DFT results

Formula  Symmetry  Case  Method  Result  experiment
orthorhombic MoCrSi4  Cmmm, #65  -  r²SCAN  density 5.73 g/cm³; cohesive energy 4.96 eV/atom; states at Fermi level 0.071 per eV per atom  -
monoclinic PdCrSe3  P2/m, #10  -  r²SCAN+rVV10  density 6.40 g/cm³; energy above competing phases 92 meV/atom; cohesive energy 3.76 eV/atom; states at Fermi level 0.17 per eV per atom  -
monoclinic NiVO3  Cc, #9  -  r²SCAN+U  density 5.36 g/cm³; energy above competing phases 46 meV/atom  -
tetragonal Mn2Rh2S5  P-4m2, #115  -  r²SCAN+rVV10  density 4.89 g/cm³; energy above competing phases 51 meV/atom; cohesive energy 4.57 eV/atom  -
Bi2IrTe5  P21/m  -  r²SCAN+rVV10  density 7.91 g/cm³; energy above competing phases 98 meV/atom; cohesive energy 3.35 eV/atom; states at Fermi level 0.23 per eV per atom  -
TiVAs2  P21/m  -  GGA-PBEsol  density 6.51 g/cm³; energy above competing phases 56 meV/atom; states at Fermi level 1.04 per eV per atom  -
monoclinic ZrTi2N4  C2/m, #12  -  r²SCAN  density 4.92 g/cm³; energy above competing phases 50 meV/atom; cohesive energy 6.58 eV/atom  -
monoclinic V2MoSe6  C2/m, #12  -  r²SCAN+rVV10  density 6.16 g/cm³; energy above competing phases 80 meV/atom; cohesive energy 4.31 eV/atom; states at Fermi level 0.30 per eV per atom  -
orthorhombic Ca2TiF6  Immm, #71  -  r²SCAN+U  density 3.51 g/cm³; energy above competing phases 10 meV/atom  -
In2RuO6  P2/c  -  r²SCAN  density 6.89 g/cm³; energy above competing phases 84 meV/atom; cohesive energy 4.47 eV/atom  -
In4B  C2/m  -  r²SCAN  density 6.79 g/cm³; cohesive energy 3.10 eV/atom; states at Fermi level 0.36 per eV per atom  -
monoclinic NbMoO5F  Pm, #6  -  r²SCAN+rVV10  density 4.80 g/cm³; cohesive energy 6.04 eV/atom  -
monoclinic Cs4Pb2CoMnF12  C2, #5  -  r²SCAN  density 5.64 g/cm³; energy above competing phases 33 meV/atom; cohesive energy 4.06 eV/atom  -
monoclinic Ba4Bi2O9  P21/c, #14  -  r²SCAN  density 7.08 g/cm³; energy above competing phases 13 meV/atom; cohesive energy 4.67 eV/atom  -
trigonal YRhGaSb3  P-3m1, #164  -  r²SCAN+rVV10  density 7.14 g/cm³; energy above competing phases 104 meV/atom; cohesive energy 4.27 eV/atom; states at Fermi level 0.29 per eV per atom  -
orthorhombic Ba2ZnZrS5  Pmc21, #26  -  r²SCAN  density 4.08 g/cm³; energy above competing phases 90 meV/atom; cohesive energy 4.75 eV/atom  -
monoclinic GeTeSe  P2/m, #10  -  r²SCAN+rVV10  density 5.06 g/cm³; energy above competing phases 116 meV/atom; cohesive energy 3.15 eV/atom; states at Fermi level 0.36 per eV per atom  GeTeSe (β): density 5.2 g/cm³ (after shock compression)
orthorhombic VSb2  Pnnm, #58  spin-restricted  r²SCAN  density 7.27 g/cm³; cohesive energy 3.18 eV/atom; states at Fermi level 0.823 per eV per atom  -
ZrAsF  P4/nmm  -  r²SCAN+rVV10  density 6.77 g/cm³; energy above competing phases 107 meV/atom; cohesive energy 5.60 eV/atom; states at Fermi level 0.08 per eV per atom  -
triclinic BaHfSnTe5  P-1, #2  -  r²SCAN  density 6.05 g/cm³; cohesive energy 3.80 eV/atom  -
triclinic Li2NiFe2O5  P-1, #2  -  r²SCAN+U  density 4.83 g/cm³; energy above competing phases 20 meV/atom  -
orthorhombic In4As2S3  Cmc21, #36  -  r²SCAN+rVV10  density 5.11 g/cm³; energy above competing phases 31 meV/atom; cohesive energy 3.44 eV/atom  -
Lu2Ni9Al  Cmmm  -  r²SCAN  density 9.52 g/cm³; energy above competing phases 13 meV/atom; cohesive energy 4.91 eV/atom; states at Fermi level 0.71 per eV per atom  -
orthorhombic BaAlO2(O2)  C2221, #20  -  r²SCAN  density 4.42 g/cm³; energy above competing phases 133 meV/atom; cohesive energy 5.17 eV/atom  -